Computed values

compound	case	theory	remark	result
bare, unpassivated (001) surface of the C54 polymorph of TiSi2	C atom (bonded to H and C, and to Si and Ti of the surface; one of 2 alike) of intact adsorbed C2H2, areal coverage of 0.64 per square nanometer	r2SCAN ΔSCF on r2SCAN+rVV10 geometries	not checked against measurements; the thin slab distorts; the surface is metastable, as it has a lower form	core-level C 1s binding-energy shift (relative to C bonded to H and C in gaseous C2H2, after adding the adsorbate-free surface's work function) -4.56 eV; initial-state part of the C 1s shift (relative to C bonded to H and C in gaseous C2H2, after adding the adsorbate-free surface's work function) -0.35 eV; final-state (screening) part of the C 1s shift (relative to C bonded to H and C in gaseous C2H2, after adding the adsorbate-free surface's work function) -4.21 eV
Si3N4	Si recoil, β-Si3N4 structure, 4-fold coordinated by N, 182-atom supercell at 0 K, PKA direction [-0.54 0.06 0.49 -1], 34° from the nearest bond direction, impact parameter 0.3 Å with the Si atom 3.0 Å ahead	r2SCAN molecular dynamics	not checked against measurements; from the kinematics of one head-on collision with a free atom	minimum Xe ion energy to give the threshold recoil (for any lasting damage) 160 eV; minimum electron energy to give the threshold recoil (for any lasting damage) 705 keV
O vacancy with 2 N in place of 2 O beside it near the interface of orthorhombic Hf0.5Zr0.5O2(100) on amorphous SiO2	in orthorhombic Hf0.5Zr0.5O2, 0.7 Å from interface 1	HSE06	one site in one model; involves a charge at which two N have bonded as N2 or its anion; the defect moves or rebonds away from this site; includes a wider rearrangement of the stack; its depth differs with its charge; this method missed its lab check	transition level above valence band of orthorhombic Hf0.5Zr0.5O2 (+6/+4) 1.57 eV
the reaction HCl* + O* → OH* + Cl* on Al/Rh-terminated RhAl(110)	-	r2SCAN+rVV10//rev-vdW-DF2	the same calculation in rev-vdW-DF2 missed its lab check; no saddle, as the path falls straight to the products; the top lies below the separated reactants or products	energy of the proposed path's top above the separately adsorbed reactants -0.14 eV
a Si vacancy with added 2 H near the interface of pseudomorphic Si0.5Ge0.5 on Si(001)	3.4 Å into the Si from interface 1	HSE06	one site in one model; this method missed its lab check	transition level above valence band of Si0.5Ge0.5 (0/-1) 0.41 eV
adsorbate-free hexagonal La2O3(0001)	C atom (bonded to O and Mo, and to O of the surface) of intact adsorbed Mo(CO)6, areal coverage of 0.83 per square nanometer	HSE06 ΔSCF on r2SCAN+rVV10 geometries	its lab check passed, but had no case like this; a bond of the surface opens; a little less sure, as it converged slowly	core-level C 1s binding energy (from the vacuum level of the adsorbate-free surface, calibrated to one measured line) 291.58 eV
monoclinic Ga2O3	substitutional molybdenum on the gallium site (Mo_Ga), charge 0, spin 3/2, on the Ga site with 6 O at a mean 2.00 Å, about Cs symmetry, nucleus: Ga with 6 O at 1.93 to 2.08 Å, 3.09 Å from the atom with the most spin, mean of 2 alike	HSE06	-	quadrupole coupling eQVzz/h of ⁶⁹Ga -7.30 MHz; field-gradient asymmetry η 0.84; net spin on the atom (in its Voronoi cell) 0.008 electrons; net s spin on the atom (in its PAW sphere) 0.007 electrons; net p spin on the atom (in its PAW sphere) 0.002 electrons; net d spin on the atom (in its PAW sphere) 0.001 electrons
excess sulfur atom in a-TiN	avg. over cells, w/o ZPE	PBEsol on rescaled r2SCAN geometries	not checked against measurements; an unconverged hop may be higher; one hop may have a higher saddle; for H in metallic glasses such barriers are mostly above the measured ones; a learned potential made the glass	activation energy of permeation (per atom, from triplet S2 gas) 1.60 eV